First-principles data

compound & symmetry & system & theory & remark & result \\
\hline
MnCr2Se4 & P-1 & -2% biaxial strain in the (001) plane & HISS & doubtful & maximum local spin moment 4.600 μ_B; E_strain 7.766 meV per atom; mean in-plane normal stress in the tension-positive convention -3.046 GPa \\
ScFeB2O6 & R-3 & - & HSE & not the ground state & net magnetic moment μ 0.50 μ_B/atom \\